Calculated properties

We ran PBEsol ΔSCF on r2SCAN+rVV10 geometries on a surface As atom (bonded to H and 3 Ga; 0.3 Å below the adsorbate-free surface's top heavy atom) beside the adsorbed product of the step NH3 → NH2* + H* (NH3 dissociates at a bond to H) on bare GaAs (110) substrate (coverage 0.74 per nm²) (remark: its lab check passed, but had no case like this; the product may have lower forms) and found that its XPS chemical shift of As 3d5/2 from the substrate component is 0.53 eV. We ran r2SCAN ΔSCF on r2SCAN+rVV10 geometries on a surface As atom (bonded to H and 3 In; 0.4 Å below the adsorbate-free surface's top heavy atom) beside the adsorbed product of the step H2S → SH* + H* (H2S dissociates at a bond to H) on bare InAs (110) substrate (coverage 0.64 per nm²) (remark: its lab check passed, but had no case like this; the product may have lower forms) and found that its XPS chemical shift of As 3d5/2 from the substrate component is 0.62 eV, its initial-state contribution to the As 3d5/2 core-level shift relative to the substrate peak is 0.20 eV and its final-state contribution to the As 3d5/2 core-level shift relative to the substrate peak is 0.42 eV.